| Crystal | Space group | Case | Method | Remark | Result |
|---|---|---|---|---|---|
| zinc-blende InAs | F-43m | Br on As's site, charge +2, no free-carrier scattering, 1e20 defects/cm³ | PBEsol (partly with r2SCAN force constants) + T-matrix and Boltzmann transport | the same calculation in r2SCAN missed its lab check on dopants that give free carriers; the defect's scattering is probably a little low; the host's gap nearly or wholly closes in this functional | lattice thermal conductivity at 300 K (with only the defect's force-constant change) 11.9 W/(m K) |
| 2H-MoS2 | P63/mmc | N on S's site next to W on Mo's site, 2H polytype, at the measured lattice, charge -1, Cs symmetry, local vibrational mode: the 3rd highest of 4 | DFT-r2SCAN | - | harmonic wavenumber 548 cm-1; harmonic wavenumber (¹⁵N in place of ¹⁴N at the defect's N) 531 cm-1 |